Computed values

[LAK] In2 Mg1 N4 Si1 (I-42m), (001) biaxial strain, ε∥ = +2.4%, ε⊥ = 0: me* = 0.21 m_0
[r2SCAN meta-GGA] N1 O2 Pb1 Ta1 (Imma) (remark: doubtful): me* = 0.42 m_0
[DFT-LDA] C9H6AuClN3PS3 (P-1), at 2 gigapascals (remark: doubtful): me* = 3.80 m_0
[HSE06+D3] Br1 H3 Si1 (Cmc21): me* = 0.65 m_0
[rVV10] Rn (P63/mmc): me* = 0.26 m_0
[MS-B86bl] Na2ZrF6 (P-31m) (remark: doubtful): me* = 7.75 m_0
[GFN1-xTB (tight binding)] brookite TiO2, -1.5% equibiaxial strain in (001) (remark: doubtful): me* = 2.77 m_0; vs measured: unstrained TiO2 (anatase, I41/amd): electron mass 1 m_e (single crystal)
[r2SCAN meta-GGA] Al1 Ga5 P4 Sb2 (Pmm2) (remark: doubtful): me* = 0.17 m_0
[r2SCAN meta-GGA] B1 Ga5 In1 P7 (R3m) (remark: doubtful: the gap is so narrow that the bands may be inverted): me* = 0.22 m_0
[r2SCAN meta-GGA] As2 Ba4 N1 P1 Zn2 (Pm) (remark: doubtful): me* = 0.33 m_0
[HSE06 hybrid DFT] Ge1 Li2 Mg1 S4 (I-42m) (remark: doubtful): me* = 0.57 m_0
[vdW-DF2] thallium cadmium chromium iodide TlCdCrI6 (P312): me* = 0.73 m_0